r²SCAN run on NiSc2 in Fd-3m finished: magnetic moment per atom = 0.0 Bohr magnetons per atom
r²SCAN run on Zr4Ru in I4/m finished: magnetic moment per atom = 0.0 Bohr magnetons per atom
r²SCAN run on InSr in Fdd2 finished: magnetic moment per atom = 0.0 Bohr magnetons per atom
r2SCAN+U run on CuFeO3 in Pnma finished: magnetic moment per atom = 0.0 Bohr magnetons per atom
r2SCAN+U run on MgCoGe2O6 in C2/c finished: magnetic moment per atom = 0.0 Bohr magnetons per atom
r²SCAN run on Y3GeN2 in P63/mmc finished: magnetic moment per atom = 0.0 Bohr magnetons per atom
r²SCAN run on rhombohedral lead metaniobate in R3m finished: magnetic moment per atom = 0.0 Bohr magnetons per atom
r²SCAN run on Al3ReY2 in R-3m finished: magnetic moment per atom = 0.0 Bohr magnetons per atom
r²SCAN run on Rb2NaBiF6 in Fm-3m finished: magnetic moment per atom = 0.0 Bohr magnetons per atom
HSEsol run on Ba2SbCl in R-3m finished: magnetic moment per atom = 0.0 Bohr magnetons per atom
r²SCAN run on CuIn2AsTe2 in I-4m2 finished: magnetic moment per atom = 0.0 Bohr magnetons per atom
r²SCAN run on AlH3Ti3 in Pm-3n (remark: the magnetic order is undecided) finished: magnetic moment per atom = 0.2 Bohr magnetons per atom
HSE06 run on AlB6O18ScSr6 in R-3 finished: magnetic moment per atom = 0.0 Bohr magnetons per atom
r2SCAN+rVV10 run on GaSe8Zr4 in R-3m finished: magnetic moment per atom = 0.0 Bohr magnetons per atom
r2SCAN+rVV10 run on MgHg4Se5 in I-4 finished: magnetic moment per atom = 0.0 Bohr magnetons per atom
r2SCAN+rVV10 run on N2WY in Pnma finished: magnetic moment per atom = 0.0 Bohr magnetons per atom